crystal & space group & case & method & remark & result \\
\hline
bare NiSi(010), in the setting Pnma, whose b is the shortest axis & - & F atom (in F5Mo; bonded to Mo; one of 2 alike) of reacted MoF6 (split into F4Mo (on Ni and Si) and 2 × F (on Si)), coverage 0.89 per nm² & r2SCAN+rVV10 & the thin slab distorts; the surface is metastable, as it has a lower form; other products may be lower & bond length d(F-Mo) 1.85 Å; Δz above the uppermost heavy atom of the adsorbate-free surface 3.4 Å \\
a free-standing (110) film of 5 cation layers cut from polar orthorhombic (Pmn21) HfO2 & - & indexed on a 3.4 × 5.1 × 3.8 Å cell, with 2 H2O taken up on each face per 47 Å² cell & r2SCAN+rVV10 & not checked against measurements & surface stress along the 7.23 Å cell edge (tensile positive) 1.30 N/m; in-plane surface stress normal to the 7.23 Å lattice vector (positive = tensile) 2.41 N/m; shear surface stress abs(f$_{12}$) (axis 1 along the 7.23 Å lattice vector) 1.03 N/m \\
gas-phase dissociation SiPh → Si + Ph & - & - & CCSD(T)//ωB97X-D3(BJ) & not checked against measurements & ΔE$_{diss}$(0 K) 3.54 eV \\
bare Ru(0001) & - & reaction HfCp(NMe2)3 → C11H22HfN3* + H* (by C-H scission; HfCp(NMe2)3 = (cyclopentadienyl)tris(dimethylamido)hafnium) at a full inhibitor layer of methanethiol (bound by MeSH → CH3S* + ½ H2; 6.3 per nm²), less one molecule per cell,, 1.57 nm² cell & r2SCAN+rVV10 & not checked against measurements; the inhibitors move aside, over an unknown barrier & apparent barrier (transition state vs. separated reactants) -0.01 eV; activation energy E$_a$ referenced to the adsorbed state 0.77 eV; ΔE$_{TS}$, inhibited minus uninhibited surface, each at its best site 3.04 eV; reaction energy to the adsorbed products, relative to the separated reactants -0.57 eV \\
low-density amorphous InGaZnO$_4$ (5.53 g/cm³) & - & In atom (bonded to 5 O; 3.35 Å from the defect) at an O vacancy holding one H (charge -1; as H on metal; the missing O was bonded to 1 In, 1 Ga and 2 Zn; nearest metals Zn at 1.9 Å, Ga at 1.9 Å, In at 2.3 Å, Zn at 2.4 Å and Ga at 3.5 Å) & r2SCAN & not checked against measurements; a learned potential made the glass; it may ionize in a larger cell; metals trap two of the electrons, and in HSE06 such forms are almost never as stable as charge +1; without the cell's charged background, about 0.2 eV higher per unit of positive charge; with the core hole its sign may differ & initial-state In 1s core-level shift (CLS) from the mean In binding energy in the defect-free film -0.38 eV; defect-induced initial-state shift in the In 1s binding energy of the same atom -0.28 eV \\
MoO$_2$Br$_2$/Al(CH$_3$)$_3$ thermal ALD process for Mo on Mo(321) & - & doses: 10 Pa for 2 s then 100 Pa for 10 s, with 5 s purges & a mean-field microkinetic model on RPBE//rev-vdW-DF2 (worse than guessing on published processes) & this model missed its lab check; every site acts as a step edge in the model; saturation is unsure, as dense layers rebuild the surface; no growth of Mo, with solid Al2O3 favoured; that may be false, as this functional puts deposition too far uphill & net growth per cycle (GPC) of Mo at 300 °C 0.00 atoms/nm²; net growth per cycle (GPC) of Mo at 400 °C -0.025 atoms/nm² \\
TiPt8 & I4/mmm & - & RPBE + Boltzmann transport & the same calculation in r2SCAN missed its lab check & electron-phonon resistivity at 673 K along [100] 29.4 micro-ohm cm; ρ$_{ph}$ along the c axis at 673 K 26.4 micro-ohm cm; orientationally averaged phonon-limited resistivity at 673 K 28.4 micro-ohm cm \\
wurtzite ZnO & P63mc & Pt on Zn's site, charge +2, spin 1, about C3v symmetry, nucleus: Zn with 4 O at 1.92 to 2.07 Å, 3.04 Å from the atom with the most spin, mean of 3 alike & DD-PBE0 on HSE06 geometries & the ground state is unsure; the isotropic part lacks core polarization & isotropic hyperfine coupling constant of ⁶⁷Zn -2.43 MHz; ⁶⁷Zn dipolar hyperfine coupling T (A∥ = a$_{iso}$ + 2T) 0.07 MHz \\
gaseous SnF2Br & - & name: bromodifluorotin & ωB97M-V//ωB97X-D3(BJ) & - & Sn 5s component of the MO hosting the attached electron after geometry relaxation of the anion 33 %; Br 4p component of the MO hosting the attached electron after geometry relaxation of the anion 30 %; Sn 5p component of the MO hosting the attached electron after geometry relaxation of the anion 20 %; F 2p component of the MO hosting the attached electron after geometry relaxation of the anion 14 %; RMS orbital radius of the additional electron in the relaxed negative ion 2.1 Å \\
amorphous In-Ga oxide (In:Ga = 1:5) & - & O atom (bonded to 3 Ga; 3.69 Å from the defect) at interstitial H (charge -1; as H on metal; nearest metals Ga at 1.5 Å, Ga at 2.8 Å, Ga at 3.1 Å, Ga at 3.3 Å and In at 3.4 Å) & r2SCAN & not checked against measurements; a learned potential made the glass; usually not the lowest form at this charge; without the cell's charged background, about 0.2 eV higher per unit of positive charge; with the core hole its sign may differ & initial-state O 1s core-level shift (CLS) from the mean O binding energy in the defect-free film 0.00 eV; defect-induced initial-state shift in the O 1s binding energy of the same atom 0.04 eV \\
substitutional F at the O site in a-InGaZnO with In:Ga:Zn = 2:2:1 & - & O site, first coordination shell in the undefected structure: 2 Ga (1.87, 1.90 Å) + 1 In (2.33 Å) & HISS & a learned potential made the glass; not checked against measurements; one site in one model & (-/+) charge transition level below the CBM -0.85 eV \\
Si(100)-2×1:H, with a single H on every dimer atom & - & ethanol adsorbed, 1.18 nm² slab cell, gas phase at 10 Pa & transition-state theory on r2SCAN+rVV10 & not checked against measurements & log10 of the equilibrium fractional coverage of the molecular (non-dissociated) precursor state at 250 °C, ignoring its reactions -8.8 \\
rock-salt ZrN & Fm-3m & S on N's site & RPBE & not checked against measurements & relaxation volume 11.7 Å^3; rate of change of formation energy with (001) in-plane biaxial tensile strain -271 meV/%; strain coefficient of the formation energy for uniaxial stress along [100], tension positive -111 meV/% \\
NH adsorbed on a (111) iridium surface already carrying 5.8 NH per square nanometer & - & slab cell with a surface area of 1.03 nm² & optB88-vdW//rev-vdW-DF2 & the same calculation in rev-vdW-DF2 missed its lab check on clean surfaces & formation energy relative to NH$_3$(g) and H$_2$(g) 0.71 eV; shift in adsorption energy vs. the clean surface (positive if weaker) 0.90 eV \\
bare alpha-Al$_2$O$_3$ (0001) & - & C atom (in CH3; bonded to 3 H, and to Al of the surface; one of 2 alike) of reacted AlMe3 (split into CH3Al (on O) and 2 × CH3 (on Al)), θ = 0.73 nm⁻² & r2SCAN ΔSCF on r2SCAN+rVV10 geometries & not checked against measurements; other products may be lower & C 1s core-level shift (CLS) referenced to C coordinated by 3 H and Al in the free AlMe3 molecule -1.83 eV; initial-state C 1s binding-energy shift vs. C bound to 3 H and Al in gas-phase trimethylaluminum -0.96 eV; final-state (screening) part of the C 1s shift (relative to C bonded to 3 H and Al in gaseous AlMe3) -0.87 eV \\
methylated amorphous SiO2 (a model of SiOCH), with 2.8 Si-CH3 and 1.4 OH per nm², carrying the product of O-H* + Ru(PhEt)(Et-chd) → O-Ru(PhEt)(Et-chd·H)* & - & reaction Ru(PhEt)(Et-chd·H)* + H2 → RuH(PhEt)(Et-chd·H)* + H* (with that H on an atom that held the fragment), 1.45 nm² slab cell, gas phase at 10 Pa & transition-state theory on ωB97M-V//r2SCAN+rVV10 & not checked against measurements; a lower path may exist; one patch of a glass that a learned potential made; the slab may have a lower form & log10[k(250 °C)/s⁻¹] for the adsorbed precursor state reacting -1.5 \\
monoclinic Ga$_2$O$_3$ & - & N$_{\mathrm{O}}$-N$_{\mathrm{O}}$ complex, charge +1, spin 1/2, on the O site with 3 Ga at a mean 1.87 Å and the O site with 3 Ga at a mean 1.87 Å, about C2h symmetry, nucleus: Ga with 3 O at 1.82 to 1.87 Å and 1 N at 1.97 Å, 1.97 Å from the atom with the most spin, mean of 4 alike & r2SCAN on HSE06 geometries & this charge is never the stable one & C$_Q$(⁶⁹Ga) 25.1 MHz; Voronoi spin population of the atom 0.008 electrons \\
reaction HfOCl(g) → HfO(g) + Cl(g) & - & - & r2SCAN-D4//ωB97X-D3(BJ) & not checked against measurements & ΔE$_{diss}$(0 K) 4.77 eV \\
Pbcn ZrO$_2$ (010) slab in vacuum (8 cation layers) & - & Miller indices referred to a 5.0 × 5.6 × 5.2 Å cell, clean surface & one-shot HSE06 on r2SCAN+rVV10 orbitals and geometries & not checked against measurements & bulk energy of the parent phase with respect to monoclinic P21/c bulk 108.6 meV per cation \\
surface reaction Co(TMEDA)Cl$_2$(ads) + Al(CH$_3$)$_3$(ads) → Co(TMEDA)Cl(ads) + Al(CH$_3$)$_3$Cl(ads) on CoAl(110) with Al/Co termination & - & tmeda: tetramethylethylenediamine & harmonic transition-state theory on rev-vdW-DF2 & this method missed its lab check on barriers; the program warned about an electronic state; only an estimate, as no saddle converged; further bonds break past the saddle & log10 of the forward reaction rate per site in s⁻¹ at unit coverages and 200 °C -5.0; log10 of the forward reaction rate per site in s⁻¹ at unit coverages and 300 °C -2.0; log10 of the forward reaction rate per site in s⁻¹ at unit coverages and 400 °C 0.1; log10 of the reverse reaction rate per site in s⁻¹ at unit coverages and 300 °C -5.7 \\
amorphous In$_2$O$_3$ & - & O atom (bonded to 3 In; 3.48 Å from the defect) at interstitial H (charge +1; as a hydroxyl; nearest metals In at 2.7 Å, In at 2.7 Å, In at 2.8 Å, In at 3.1 Å and In at 3.3 Å) & LAK on r2SCAN geometries & such values missed their lab check; a learned potential made the glass; includes a lasting rearrangement of the glass & C_Q (e²qQ/h) of ¹⁷O 3.62 MHz \\
gaseous AlOF & - & name: fluorooxoaluminium & CCSD(T)//ωB97X-D3(BJ) & not checked against measurements & vertical ionization potential 10.62 eV; adiabatic ionization potential 10.35 eV; vertical electron affinity EA_v 1.04 eV; adiabatic electron affinity 1.57 eV; vertical detachment energy (VDE) of the anion 2.18 eV \\
the gas-phase dissociative ionization e⁻ + SiH2(NCO) → SiH(NCO) + H⁺ + 2 e⁻ & - & - & ωB97M-V//ωB97X-D3(BJ) & not checked against measurements & 0 K thermochemical threshold energy 15.85 eV \\
substitutional Zr at the Mo site 3.1 Å below the Si-terminated (112) surface of tetragonal MoSi$_2$ & - & - & rev-vdW-DF2 & this method missed its lab check on pure metals & substitution energy of Zr for Mo relative to bulk Zr and bulk Mo 0.61 eV; energy of the impurity at this site relative to the same kind of site 5.0 Å deep (negative means more stable here) -0.44 eV \\
one Al adatom on strained Cu(111) (ε$_{xx}$ = ε$_{yy}$ = +1.5%) & - & - & r2SCAN+rVV10 & - & shortest interatomic distance to Cu at the equilibrium adsorption site (lowest in energy) 2.40 Å; z$_{ad}$ − z$_{top}$(clean) at the lowest-energy site 1.85 Å; QTAIM (Bader) charge at the minimum-energy site 0.87 e; size of the adatom's Hirshfeld spin moment at its lowest-energy binding site 0.00 μB; ΔE$_{hcp}$-fcc 0.020 eV \\
gas-phase reaction TiCl3(OEt) → TiCl3(OH) + C2H4 & - & - & ωB97M-V//PBE0-D3(BJ) & not checked against measurements & ΔH_298K for the reaction 79.2 kJ mol⁻¹; ΔG$_r$ at 298 K and 1 bar 30 kJ mol⁻¹; ΔG$_r$ at 500 K and 1 bar -6 kJ mol⁻¹; ΔG$_r$ at 700 K and 1 bar -42 kJ mol⁻¹ \\
the gas-phase dissociative electron attachment e⁻ + PtBr3 → PtBr2⁻ + Br & - & - & B2GP-PLYP-D3(BJ)//ωB97X-D3(BJ) & not checked against measurements & 0 K thermochemical threshold energy -1.85 eV \\
the reaction CH3N(CH)CH2* → CH3NCH2* + CH* on Al-terminated RuAl(100) & - & - & optB88-vdW//rev-vdW-DF2 & the same calculation in rev-vdW-DF2 missed its lab check & transition-state energy relative to the adsorbed reactant 0.95 eV \\
second transition state in the aqueous cleavage of the Zn-O bond of Zn(OH)(H2O)2-OSn(OH)3 (a cluster model of an oxide of In, Ga, Zn or Sn, such as IGZO or ITO) by HCl & - & 3 further explicit waters, etchant at 1 mol/L, its parts already together, a path on which the metal first binds the new group; at this point: Zn-O breaks & B3LYP-D4/C-PCM & - & Zn–O(leaving group) distance 2.944 Å; magnitude of the imaginary vibrational frequency 61 1/cm \\
polar o-ZrO$_2$ with 6.25% of the cations replaced by Ge & - & uniform cation-plane-crossing switching path through Pbcm (oxygen crosses), (111) film, ε$_{biax}$ = +1%, one quasirandom Zr$_{30}$Ge$_2$O$_{64}$ cell & PBEsol & the same calculation in r2SCAN+rVV10 missed its lab check; real films switch at far lower fields & intrinsic coercive field from the maximum slope of the switching path, forward 16.7 MV/cm; ideal coercive field from the steepest point of the switching energy profile, backward 17.9 MV/cm \\
reaction RuO* → Ru* + O* on Ru/Si-terminated CsCl-type RuSi(110) & - & - & harmonic transition-state theory on rev-vdW-DF2 & this method missed its lab check on barriers & 200 °C forward rate constant, log10(k/s⁻¹) 5.2; 300 °C forward rate constant, log10(k/s⁻¹) 6.5; 400 °C forward rate constant, log10(k/s⁻¹) 7.4; log10 of the reverse reaction rate per site in s⁻¹ at unit coverages and 300 °C 4.9 \\
gaseous ZnEt2(PMe3) & - & name: diethyl(trimethylphosphine)zinc & binary-encounter-Bethe (BEB) theory on Hartree-Fock orbitals with an ωB97M-V threshold & not checked against measurements & Maxwellian-averaged ionization rate coefficient at an electron temperature of 2 eV 9.6e-16 m³/s; Maxwellian-averaged ionization rate coefficient at an electron temperature of 3 eV 6.3e-15 m³/s; Maxwellian-averaged ionization rate coefficient at an electron temperature of 5 eV 3.7e-14 m³/s; Maxwellian-averaged ionization rate coefficient at an electron temperature of 10 eV 1.9e-13 m³/s \\